A surface Al atom (bonded to 3 N, and to C of the adsorbate; 0.1 Å above the adsorbate-free surface's top heavy atom) beside reacted CF2 (split into CF (on Al and N) and F (on Al)) on clean AlN(10-10) surface (θ = 1.08 nm⁻²) was studied in r2SCAN+rVV10 (remark: other products may be lower), where its min. Al-N bond distance equals 1.85 Å, its largest bonded Al–N distance equals 1.95 Å and its r(Al_surf–C_ads) equals 2.02 Å.